DFT results

Task: estimate the DFT-r2SCAN result for substitutional S on Cu sites at the (112)[1-10] symmetric tilt grain boundary of θ-phase CuAl2 (substituting on the most compressed Cu site, one solute atom per 0.83 nm²) (remark: not checked against measurements; the solute relaxes over 1 Å off that site).
Answer: energy change on moving the solute from a substitutional site in bulk CuAl2 to the segregation site 0.06 eV